cubic diamond (C), As$_\text{C}$-Be$_\text{C}$ associate, charge 0, spin 1/2, about C3v symmetry, nucleus: C with 4 C at 1.53 to 1.54 Å, 6.2 Å from the atom with the most spin, mean of 3 alike
functional: DD-PBE0 on HSE06 geometries
¹³C Fermi contact term a: 4.74 MHz
axial component b of the carbon-13 hyperfine tensor (A∥ = a + 2b): 0.92 MHz
∫(ρ↑ − ρ↓) dV over the atom's Voronoi cell: 0.006 electrons

4H-SiC, Ga$_\text{Si}$-O$_\text{i}$ associate, 4H polytype, charge 0, spin 1/2, on the quasi-cubic site of Si, about Cs symmetry, nucleus: C with 1 O at 1.35 Å and 2 Si at 1.81 Å, with the most spin
functional: PBEsol on HSE06 geometries
¹³C Fermi contact term a: 57.6 MHz
axial component b of the carbon-13 hyperfine tensor (A∥ = a + 2b): 58.8 MHz
∫(ρ↑ − ρ↓) dV over the atom's Voronoi cell: 0.588 electrons